Calculations on an O atom (in C4H10AlO; bonded to C and Al; accepting an H bond from O) of reacted AlMe2(OiPr) (split into C4H10AlO (on O) and CH3 (on Si)) on amorphous SiO<sub>2</sub> surface with OH at an areal density of 4.1 nm⁻² (adsorption density 0.69 nm⁻²) with r2SCAN+rVV10 (remark: one small patch, and a learned potential made the glass; the surface is metastable, as it has a lower form; other products may be lower) yield a bond distance R(O–C) of 1.44 Å, a bond distance R(O–Al) of 1.71 Å, a d(H···A) of the H-bond accepted from O of 1.55 Å and a height z (z = 0 at the top heavy atom of the adsorbate-free surface) of 0.7 Å.

Calculations on an O atom (in C5O5W; bonded to C; one of 3 alike) of reacted W(CO)6 (split into C5O5W (on W) and CO (on W)) on pristine tungsten (110) substrate (adsorption density 0.88 nm⁻²) with r2SCAN+rVV10 (remark: other products may be lower) yield a bond distance R(O–C) of 1.14 Å and a height z (z = 0 at the top heavy atom of the adsorbate-free surface) of 4.5 Å.

Calculations on an O atom (in CO; bonded to C) of reacted Co(CO)3(NO) (split into C2CoNO3 (on Al and Ru) and CO (on Ru)) on bare RuAl(110) surface (adsorption density 1.00 nm⁻²) with r2SCAN+rVV10 (remark: other products may be lower) yield a bond distance R(O–C) of 1.15 Å and a height z (z = 0 at the top heavy atom of the adsorbate-free surface) of 3.1 Å.

With r2SCAN+rVV10, we obtain for an O atom (in C4H9O; bonded to C, and to 3 Ru of the surface) of reacted butanal (turned into C4H9O (with H from the slab, on Ru)) on ruthenium (0001) bearing a complete H adlayer in the fcc positions (adsorption density 0.99 nm⁻²) (remark: other products may be lower) a bond distance R(O–C) of 1.44 Å, a d<sub>min</sub>(O_ads–Ru_surf) of 2.12 Å, a longest O–Ru bond length to the surface of 2.17 Å and a height z (z = 0 at the top heavy atom of the adsorbate-free surface) of 1.5 Å.